Calculated properties

Task: estimate the LAK on r2SCAN geometries result for bulk BP (F-43m) in which Te substitutes for 6.25% of the P (N_Te = 2.7×10²¹ cm⁻³) (periodic array of neutral dopants, at the undoped r2SCAN lattice, no spin-orbit coupling) (remark: the same calculation in HSE06 missed its lab check).
Answer: computed E$_g$(doped) − E$_g$(undoped), taken between host-like band edges -0.110 eV

Task: estimate the RPBE//rev-vdW-DF2 result for the reaction Mo(acac)3* → Mo(CH$_3$C(O)CC(CH$_3$)O)(acac)2* + H* on Mo(110) precovered with 4.6 CH$_3$ per nm² (1.75 nm² cell, acac: acetylacetonate) (remark: any barrier to entering the layer is left out).
Answer: E$_a$,app (from the gas-phase reactant) 2.74 eV